With PBEsol, we obtain for Al4CoIr5 (P4/mmm) ((001) in-plane biaxial strain of +1%) an energy relative to the unstrained cell of 2.540 meV/atom and a mean in-plane stress, positive in tension of 3.297 GPa.

Calculations on Ba3Mg2Cu2Bi4 (P-3m1) (+1% biaxial strain in the (0001) plane) with vdW-DF2 yield an energy relative to the unstrained cell of 1.415 meV/atom and a mean in-plane stress, positive in tension of 0.683 GPa.

Calculations on Hg3Bi2S2Cl8 (C2/m) (+0.8% biaxial strain in the (100) plane) with PET-MAD-S 1.6+D3(BJ) (machine-learned potential) yield an energy relative to the unstrained cell of 0.514 meV/atom and a mean in-plane stress, positive in tension of 0.376 GPa.

Calculations on 27H-CSi (ε_[11-20] = +1%, uniaxial) with r2SCAN+D4 yield an energy relative to the unstrained cell of 1.576 meV/atom and a uniaxial stress, positive in tension of 4.888 GPa.

With r2SCAN, we obtain for AsIn3PSb (Pm) (+2% (001) biaxial strain, out-of-plane dimension fixed) an energy relative to the unstrained cell of 9.248 meV/atom and a mean in-plane stress, positive in tension of 2.408 GPa.

Calculations on Ge6SiSn5 (P3m1) (-3% (0001) biaxial strain, out-of-plane dimension fixed) with PET-OMAD-S (machine-learned potential) yield an energy relative to the unstrained cell of 20.96 meV/atom and a mean in-plane stress, positive in tension of -4.369 GPa.

With optPBE-vdW, we obtain for GaRh (P213) ((001) in-plane biaxial strain of +1%) an energy relative to the unstrained cell of 1.952 meV/atom and a mean in-plane stress, positive in tension of 2.348 GPa.

Calculations on Ti3AlN (Pm-3m) (+2.4% uniaxial strain along [001]) with r2SCAN yield an energy relative to the unstrained cell of -0.729 meV/atom and a uniaxial stress, positive in tension of 0.350 GPa.

With PET-OMAD-S (machine-learned potential), we obtain for BaMgCu (P4/nmm) (+2% biaxial strain in the (001) plane) an energy relative to the unstrained cell of -10.43 meV/atom and a mean in-plane stress, positive in tension of -0.324 GPa.

With PET-OMat-S (machine-learned potential), we obtain for h-Al2Ti (+2.25% (100) biaxial strain, out-of-plane dimension fixed) an energy relative to the unstrained cell of 11.66 meV/atom and a mean in-plane stress, positive in tension of 4.942 GPa.

Calculations on C16H4Cl4N4 (P-1) ((010) in-plane biaxial strain of +0.5%) with r2SCAN+D3(BJ)-ATM yield an energy relative to the unstrained cell of 0.015 meV/atom and a mean in-plane stress, positive in tension of 0.042 GPa.

With MACE-MPA-0 (machine-learned potential), we obtain for InO4W (Cmmm) (ε_[010] = +1%, uniaxial) (remark: doubtful: it relaxed to a cell whose proportions differ from the given one's by over 8%) an energy relative to the unstrained cell of 0.846 meV/atom and a uniaxial stress, positive in tension of 2.083 GPa.

With SevenNet-0 (machine-learned potential), we obtain for AuGeSm (Cmc21) ((0001) in-plane biaxial strain of -3%) an energy relative to the unstrained cell of 11.23 meV/atom and a mean in-plane stress, positive in tension of -2.649 GPa.

Calculations on rock-salt CaO (Fm-3m) (-2.4% biaxial strain in the (110) plane) with MACE-MPA-0 (machine-learned potential) yield an energy relative to the unstrained cell of 12.30 meV/atom and a mean in-plane stress, positive in tension of -6.011 GPa.

With PBEsol, we obtain for AlLu3O6 (Cmc21) ((100) in-plane biaxial strain of +3.6%) an energy relative to the unstrained cell of 30.68 meV/atom and a mean in-plane stress, positive in tension of 10.93 GPa.

Calculations on LaSc3Co4Ge2Si2 (I4mm) (-3% biaxial strain in the (001) plane) with r2SCAN yield an energy relative to the unstrained cell of 18.35 meV/atom and a mean in-plane stress, positive in tension of -6.363 GPa.

Calculations on AlCu2GaS4 (I-4) (ε_[110] = +3%, uniaxial) with SevenNet-0+D3(BJ) (machine-learned potential) yield an energy relative to the unstrained cell of 3.970 meV/atom and a uniaxial stress, positive in tension of 2.349 GPa.

With r2SCAN, we obtain for CuZn7 (Fmmm) (-4.5% (010) biaxial strain, out-of-plane dimension fixed) (remark: doubtful) an energy relative to the unstrained cell of 43.31 meV/atom.

Calculations on AuSbSn (P213) (+3% (001) biaxial strain, out-of-plane dimension fixed) with PET-MAD-S 1.6 (machine-learned potential) yield an energy relative to the unstrained cell of 24.20 meV/atom and a mean in-plane stress, positive in tension of 4.768 GPa.

Calculations on CsO4Rb2Re (I-4) (ε_[110] = -3.6%, uniaxial) with PET-OMAD-S (machine-learned potential) yield an energy relative to the unstrained cell of 2.506 meV/atom and a uniaxial stress, positive in tension of -1.135 GPa.

With PET-OMat-S (machine-learned potential), we obtain for AlPt6Y2 (C2/m) (+1.5% (001) biaxial strain, out-of-plane dimension fixed) an energy relative to the unstrained cell of 8.997 meV/atom and a mean in-plane stress, positive in tension of 5.056 GPa.

Calculations on Cu (Fm-3m) (+3% uniaxial strain along [001]) with GFN1-xTB (tight binding) yield an energy relative to the unstrained cell of 1.619 meV/atom and a uniaxial stress, positive in tension of 1.213 GPa.

Calculations on Co4FeNi2 (R3m) ((0001) in-plane biaxial strain of -0.5%) with SevenNet-0 (machine-learned potential) yield an energy relative to the unstrained cell of 0.652 meV/atom and a mean in-plane stress, positive in tension of -2.043 GPa.

Calculations on Ge4LaNi2Y (Amm2) ((001) in-plane biaxial strain of +0.75%) with PET-OMAD-S (machine-learned potential) yield an energy relative to the unstrained cell of 0.567 meV/atom and a mean in-plane stress, positive in tension of 0.790 GPa.

With PET-OMat-S (machine-learned potential), we obtain for Pd3Si4 (C2/m) (+2% (001) biaxial strain, out-of-plane dimension fixed) an energy relative to the unstrained cell of 10.88 meV/atom and a mean in-plane stress, positive in tension of 5.188 GPa.

With MACE-MPA-0 (machine-learned potential), we obtain for AgCu2I4 (P-42m) (+2% (110) biaxial strain, out-of-plane dimension fixed) an energy relative to the unstrained cell of 3.274 meV/atom and a mean in-plane stress, positive in tension of 0.736 GPa.

Calculations on HfRh5 (Cmmm) (+3% biaxial strain in the (100) plane) with r2SCAN (remark: doubtful) yield an energy relative to the unstrained cell of 25.60 meV/atom.

With r2SCAN, we obtain for IrRh5Al8 (P2/m) (-1.5% biaxial strain in the (001) plane) (remark: doubtful) an energy relative to the unstrained cell of 6.703 meV/atom.

With MACE-MPA-0 (machine-learned potential), we obtain for Ti4AlN3 (P63/mmc) (+2% biaxial strain in the (10-10) plane) an energy relative to the unstrained cell of 12.17 meV/atom and a mean in-plane stress, positive in tension of 8.232 GPa.

Calculations on Au2CuSn4 (C2/m) ((010) in-plane biaxial strain of +1.5%) with PBEsol (remark: doubtful) yield an energy relative to the unstrained cell of 3.113 meV/atom.

With CHGNet 0.3.0 (machine-learned potential), we obtain for Co3Rh (P-6m2) (ε_[0001] = +1%, uniaxial) an energy relative to the unstrained cell of 0.868 meV/atom and a uniaxial stress, positive in tension of 2.207 GPa.

Calculations on ordered Si0.5Ge0.1Sn0.4 (R3m) ((10-10) in-plane biaxial strain of +1%) with GFN1-xTB (tight binding) yield an energy relative to the unstrained cell of 1.708 meV/atom and a mean in-plane stress, positive in tension of 1.004 GPa.